Calculated properties

1. NiScF5 (C2/c): r²SCAN+U dE_g/dP 2.9 meV/GPa, calculated band-gap deformation potential dE_g/d ln V -0.31 eV, calculated change in the smallest direct energy gap per unit volumetric strain -0.64 eV, d(log moment)/d(log volume) 0.01, incompressibility K 108 GPa